Simulation summary

HISS run on Si dangling bond (backed by three O) with added F near the interface of SiO2 on Si(001) (model 4), 3.8 Å from interface 1 on the amorphous SiO2 side (remark: one site in one model; the site was built around H, so may be tight; a lower structure may be missing; not checked against measurements) finished: F binding energy at fixed charge state q = 0 (free-atom reference, positive = bound) = 7.07 eV, E_bind (isolated F atom reference, EF = E_VBM(Si), > 0 if bound) = 5.63 eV, E_bind (isolated F atom reference, EF = EV + Eg/2 of Si, > 0 if bound) = 6.33 eV, fluorine binding energy referenced to the free atom for a Fermi level at the silicon conduction band edge (positive when bound) = 7.04 eV
r²SCAN+rVV10 with HSE06 band edges run on rhombohedral Sb2Te3 (R-3m), interstitial Mg, with the pure elements as reservoirs (remark: an unsure finite-size correction; a lower state may be missing; not checked against measurements) finished: formation energy ΔEf with the Fermi level at the center of the bandgap = -0.60 eV, thermodynamically stable charge state at EF = E_VBM + Eg/2 = 2 e
rev-vdW-DF2//r²SCAN+rVV10 run on a-HfO2 with an OH site density of 6.7 sites/nm², reaction O-H* + GaMe3 → O-GaMe2* + CH4 (GaMe3 = trimethylgallium), in-plane cell area 1.19 nm² (remark: not checked against measurements; one patch of a glass that a learned potential made) finished: reaction energy to the adsorbed products, relative to the separated reactants = -2.12 eV, reaction energy between isolated reactants and isolated products = -1.94 eV, byproduct desorption energy, E_des = 0.19 eV
HSE06 + one-dimensional multiphonon theory run on aluminium nitride, V_{N}, total magnetization (μB): 1 for q = +2, 0 for q = +1 (remark: such values missed their lab check badly, and real capture can be far faster) finished: σp (direct multiphonon, 300 K, q = +1) = 3.8e-19 cm², σp (direct multiphonon, 150 K, q = +1) = 5.4e-20 cm², σp (direct multiphonon, 450 K, q = +1) = 8.4e-19 cm², direct multiphonon rate coefficient for hole capture at T = 300 K into the defect with initial charge q = +1 = 3.5e-12 cm³/s, thermal activation energy of σp near 300 K, hole capture by the defect in charge state +1 = 0.06 eV
LC-ωPBE-D3(BJ)/SMD//B3LYP-D4 run on Si-N cleavage reaction in silicon nitride wet etching by aqueous HF2⁻ (model cluster Si(NH2)3-N(SiH3)2), 3 additional explicit water molecules, 1 M etchant, associative mechanism (remark: this method missed its lab check; the change with temperature is unreliable; probably overstates the barrier, as another protonated group would leave first; ωB97M-V's Si-N barriers are far below those from measured etch rates) finished: decadic logarithm of the Eyring–Polanyi rate per bond in s⁻¹ at 80 °C with etchant at 1 mol dm⁻³ = -1.4
r²SCAN-D4/SMD//B3LYP-D4 run on the aqueous cleavage of the Si-Si bond of Si(SiH3)(OH)F-SiH3 (a cluster model of silicon) by OH⁻, 3 further explicit waters, etchant at 1 mol/L, associative path (remark: this method missed its lab check) finished: product-complex free energy at 25 °C, referenced to the free reactants = -133.9 kJ mol⁻¹
r²SCAN+rVV10//rev-vdW-DF2 run on CCHCHC adsorbed on Ru(10-15) (remark: the same calculation in rev-vdW-DF2 missed its lab check) finished: formation energy with CH4(g) and H2(g) as reference states = 3.52 eV
HSE06-D3(BJ) on r²SCAN+rVV10 geometries run on 5L-MoS2 in the AbA BcB AbA CaC AcA configuration, stacking sequence read from the bottom up, capital letters denote anions (remark: not checked against measurements) finished: potential step (top vacuum minus bottom vacuum) = 52.8 mV, 2D sheet polarization normal to the plane (positive toward the top) = 0.468 pC/m